Computed values

Formula; Space group; System; Theory; Remark; Result
B8 AlAs; -; Bi-for-Al substitution, doped with 4.17% bismuth; v2-sregTM; -; near-Fermi-level density of states (DOS, window half-width ≈ 0.4 eV) 0.205 states/eV per atom
ZrSn2Se3Te3; Cm; -; rev-vdW-DF2; -; near-Fermi-level density of states (DOS, window half-width ≈ 0.4 eV) 0.321 states/eV per atom
YWO4; C2/c; neutral V_W defect, calculated in a cell of 24 atoms; PBEsol; -; near-Fermi-level density of states (DOS, window half-width ≈ 0.4 eV) 0.495 states/eV per atom
Ta8CuAuGa2; P422; -; vdW-DF2; -; near-Fermi-level density of states (DOS, window half-width ≈ 0.4 eV) 0.704 states/eV per atom
Sc2CuAl; P4/mmm; neutral V_Cu defect, calculated in a cell of 32 atoms; HSE06; -; near-Fermi-level density of states (DOS, window half-width ≈ 0.4 eV) 0.531 states/eV per atom
Ti2NbB4; Immm; -; MS-PBEl; -; near-Fermi-level density of states (DOS, window half-width ≈ 0.4 eV) 0.294 states/eV per atom
CrSnS2; P-1; -; r2SCAN; -; "near-Fermi-level density of states (DOS, window half-width ≈ 0.4 eV) 0.355 states/eV per atom; highest spin magnetic moment among all atomic sites 2.786 μ_B"
Cu3AsS4; P-43m; neutral V_S defect, calculated in a cell of 32 atoms; PBEsol; -; near-Fermi-level density of states (DOS, window half-width ≈ 0.4 eV) 0.363 states/eV per atom
Rb2PdAgF6; I4/mmm; Ca_Rb defect, substituted fraction x = 1/6; HSE06; doubtful: a missing or small moment may come from starting with too little spin, or none; near-Fermi-level density of states (DOS, window half-width ≈ 0.4 eV) 0.180 states/eV per atom
Sr3Ta2O7; I4/mmm; Nb_Ta defect, substituted fraction x = 1/4; HSE06; -; near-Fermi-level density of states (DOS, window half-width ≈ 0.4 eV) 0.193 states/eV per atom
YAg7Al5; C2; Ge_Al defect (next to 6 Ag and 4 Al), substituted fraction x = 1/10; HSE06; -; near-Fermi-level density of states (DOS, window half-width ≈ 0.4 eV) 0.250 states/eV per atom
In3GaP2Sb2; Pm; -; HSE06; -; near-Fermi-level density of states (DOS, window half-width ≈ 0.4 eV) 0.049 states/eV per atom
Sr2CdAg4Ga3; P-4m2; -; OFR2; -; near-Fermi-level density of states (DOS, window half-width ≈ 0.4 eV) 0.517 states/eV per atom
IrCo3Si2; Pmc21; neutral Si_Co defect (next to 4 Co, 4 Ir and 5 Si), calculated in a cell of 24 atoms; r²SCAN+rVV10; -; "near-Fermi-level density of states (DOS, window half-width ≈ 0.4 eV) 0.445 states/eV per atom; electron spin polarization in an energy window around EF -20.22 %; total spin moment ms of the cell 7.218 μ_B; highest spin magnetic moment among all atomic sites 1.591 μ_B"
Ti3InS6; P-3m1; O_S defect (site 1 of 3), substituted fraction x = 1/24; rVV10; -; near-Fermi-level density of states (DOS, window half-width ≈ 0.4 eV) 0.429 states/eV per atom
Rh8Al; I4/mmm; neutral V_Rh defect (next to 1 Al and 11 Rh), calculated in a cell of 27 atoms; r2SCAN; -; near-Fermi-level density of states (DOS, window half-width ≈ 0.4 eV) 1.373 states/eV per atom
HfGa2-type TiAl2; -; Ag_Al defect (next to 8 Al and 4 Ti), substituted fraction x = 1/16; PBEsol; -; near-Fermi-level density of states (DOS, window half-width ≈ 0.4 eV) 0.474 states/eV per atom
Nb4SnC2S; P-6m2; neutral C_S defect, calculated in a cell of 32 atoms; HSEsol; -; near-Fermi-level density of states (DOS, window half-width ≈ 0.4 eV) 0.359 states/eV per atom
Mn8LiCo15Si8; F-43m; -; HSE06; -; "near-Fermi-level density of states (DOS, window half-width ≈ 0.4 eV) 0.198 states/eV per atom; electron spin polarization in an energy window around EF 51.59 %; highest spin magnetic moment among all atomic sites 3.569 μ_B"
La3ZnO; Imma; -; r2SCAN; -; near-Fermi-level density of states (DOS, window half-width ≈ 0.4 eV) 0.682 states/eV per atom
cubic BaMoO3; -; As_O defect, substituted fraction x = 1/24; HSE06; doubtful: the cell isn't fully relaxed; near-Fermi-level density of states (DOS, window half-width ≈ 0.4 eV) 0.289 states/eV per atom
BaTeSe2; P4mm; Bi_Se defect, 12.5% Bi substitution; r2SCAN; doubtful: this method may have relaxed the cell to another structure than the given one; near-Fermi-level density of states (DOS, window half-width ≈ 0.4 eV) 0.254 states/eV per atom
Nb2GaC MAX phase; P63/mmc; Pb substituting for Ga, 1 in 8; HSE06; -; near-Fermi-level density of states (DOS, window half-width ≈ 0.4 eV) 0.326 states/eV per atom
PbSi3C2Ge2; Fmm2; -; r2SCAN; -; near-Fermi-level density of states (DOS, window half-width ≈ 0.4 eV) 0.265 states/eV per atom
Sr2PdCuAs2; P-6m2; -; HISS; doubtful; near-Fermi-level density of states (DOS, window half-width ≈ 0.4 eV) 0.184 states/eV per atom
TiNbC; R3m; Si substituting for C (site 2 of 2), 1 in 8; LDA; -; near-Fermi-level density of states (DOS, window half-width ≈ 0.4 eV) 0.688 states/eV per atom
L10 VIr; P4/mmm; Ga substituting for Ir, 25% Ga; AM05; -; near-Fermi-level density of states (DOS, window half-width ≈ 0.4 eV) 0.950 states/eV per atom
NaPd3Ge2; Imma; -; HSE06; -; near-Fermi-level density of states (DOS, window half-width ≈ 0.4 eV) 0.176 states/eV per atom
rock-salt YP; Fm-3m; Te_P defect, substituted fraction x = 1/16; WC; -; near-Fermi-level density of states (DOS, window half-width ≈ 0.4 eV) 0.132 states/eV per atom
CrB-type NbB; -; O_B defect, substituted fraction x = 1/14; r2SCAN; -; near-Fermi-level density of states (DOS, window half-width ≈ 0.4 eV) 0.294 states/eV per atom
BaZrP2; R-3m; neutral Ba vacancy, 28-atom cell; LDA; -; near-Fermi-level density of states (DOS, window half-width ≈ 0.4 eV) 0.373 states/eV per atom
MnGaGe; P4/nmm; Pb_Ge defect, 25% Pb substitution; SOGGA11; -; "near-Fermi-level density of states (DOS, window half-width ≈ 0.4 eV) 0.697 states/eV per atom; electron spin polarization in an energy window around EF -7.53 %; total spin moment ms of the cell 9.22 μ_B; highest spin magnetic moment among all atomic sites 2.397 μ_B"